When Cd2Zn4Se4STe in P1 (on the lattice of Mg2Zn4Se4STe) is calculated with HSE, the theoretical band gap is 2.27 eV.